First-principles data

Formula; Method; Remark; Relative energy of substitutional S, referenced to the most stable S state there [eV]; Energy of the S–vacancy complex on Ir sites above the most stable S configuration there [eV]
S migration in bulk Ir; r2SCAN; this method missed its lab check; 0.00; 0.74